Calculated properties

formula & case & functional & remark & result \\
\hline
amorphous indium gallium oxide with an atomic In:Ga ratio of 2:1 & In atom (neighbours O at 2.04, 2.15, 2.25, 2.25 and 2.44 Å; H at 1.77 Å; nearest metal Ga at 3.29 Å; 1.77 Å from the defect) at interstitial H (charge -1; as H on metal; nearest metals In at 1.8 Å, Ga at 2.5 Å, Ga at 2.8 Å, Ga at 2.9 Å and Ga at 3.0 Å) & HSE06 on r²SCAN geometries & such values missed their lab check, which had only other elements; a learned potential made the glass; usually not the lowest form at this charge; includes a lasting rearrangement of the glass & quadrupole coupling C_Q of ¹¹⁵In -467 MHz; field-gradient asymmetry η 0.60 \\
amorphous indium zinc oxide with an atomic In:Zn ratio of 1:1 & In atom (bonded to 5 O; 3.85 Å from the defect) at an O vacancy (charge 0; the missing O was bonded to 2 In and 2 Zn; nearest metals In at 1.4 Å, Zn at 1.7 Å, In at 2.6 Å, Zn at 2.7 Å and Zn at 3.0 Å) & DFT-r2SCAN & such values missed their lab check, which had only other elements; a learned potential made the glass; it may ionize in a larger cell & quadrupole coupling C_Q of ¹¹⁵In 324 MHz; field-gradient asymmetry η 0.33 \\
non-crystalline In–Ga–Zn oxide with [In]:[Ga]:[Zn] = 3:1:1 & In atom (with a share of the trapped electrons; neighbours O at 2.13, 2.24, 2.25, 2.26 and 2.31 Å; nearest metal In at 2.89 Å; 2.47 Å from the defect) at an O vacancy holding one H (charge -1; as H on metal; the missing O was bonded to 4 In; nearest metals In at 2.1 Å, In at 2.1 Å, In at 2.5 Å, In at 2.6 Å and In at 2.8 Å) & DFT-r2SCAN & such values missed their lab check, which had only other elements; a learned potential made the glass; it may ionize in a larger cell; metals trap two of the electrons, and in HSE06 such forms are almost never as stable as charge +1 & quadrupole coupling C_Q of ¹¹⁵In 177 MHz; field-gradient asymmetry η 0.29 \\
amorphous indium gallium oxide with an atomic In:Ga ratio of 3:1 & In atom (bonded to 6 O at 2.12 to 2.38 Å), no defects, quench #5 & HSE06 on r²SCAN geometries & such values missed their lab check, which had only other elements; a learned potential made the glass & quadrupole coupling C_Q of ¹¹⁵In -185 MHz \\